Computed values

Compound, Case, Method, Result
second intermediate in the aqueous cleavage of the B-N bond of B(NH2)2-NHB(NH2)2 (a cluster model of boron nitride) by H3PO4, "3 further explicit waters, etchant at 1 mol/L, associative path; at this point: adduct", B3LYP-D4/C-PCM, length of the B–N bond to the leaving group 1.580 Å; new B–O bond length 1.416 Å; entering group–reaction centre–leaving group bond angle 112 °
first transition state in the aqueous cleavage of the B-N bond of B(NH2)(OH)-NHB(NH2)2 (a cluster model of boron nitride) by H3PO4, "3 further explicit waters, etchant at 1 mol/L, associative path; at this point: B-O forms and H transfer", B3LYP-D4/C-PCM, length of the B–N bond to the leaving group 1.426 Å; imaginary frequency (absolute value) 132 cm-1; length of the forming B–O bond 2.175 Å; angle θ between the incipient bond and the bond to the leaving group (LG) 106 °